First-principles data

[DFT-LDA] Ca-La-Ni compound CaLa2Ni2 [#65], (100) slab, 8.3 Å film (remark: doubtful: it includes the strain energy of another functional's geometry): surface energy = 0.85 J/m2